Calculated properties

At the r2SCAN+rVV10 level, a near-interface Si dangling bond with three C neighbours in SiO2 on the polar 4H-SiC surfaces (0.8 Å into the 4H-SiC from interface 1, the Si face, (0001), of 4H-SiC against SiO2, total charge 0, reaction: Si• + H2S → Si-SH + H) (remark: one path at one site in one model; the end is hardly a minimum; not checked against measurements) shows an energy of the final state relative to the neutral dangling bond alone and H2S in the gas of 1.79 eV.